Computed values

bare monoclinic-phase ZrO₂ (1̄11) substrate, surface Zr atom (bonded to 6 O, and to O of the adsorbate; 0.8 Å below the adsorbate-free surface's top heavy atom; one of 2 alike) beside intact adsorbed HCOOH, coverage 0.75 per nm²
functional: HSE06 ΔSCF on r2SCAN+rVV10 geometries
remark: its lab check passed, but had no case like this; its calibration, in a metal, may not carry over; at best metastable, as a reacted form is lower; less sure for a transition metal in a compound
core-level Zr 3d5/2 binding energy (from the vacuum level of the adsorbate-free surface, calibrated to one measured line): 186.68 eV